{"compound": "monoclinic CuPtS4", "space_group": "C2/c", "method": "r2SCAN+rVV10", "Cu 3d contribution to N(EF) in states per eV per Cu atom": 0.24, "Pt 5d contribution to N(EF) in states per eV per Pt atom": 0.12, "S 3p contribution to N(EF) in states per eV per S atom": 0.19}